Computed values

Compound & Symmetry & Method & Result \\
\hline
TaWSe₂Te₂ & P3m1 & LDA+SOC & density of states within about 0.2 eV of the Fermi energy 0.476 states/eV per atom \\
Cs2CdSeS & Ima2 & SCAN+rVV10 & formation energy from the elements -1.20 eV per atom \\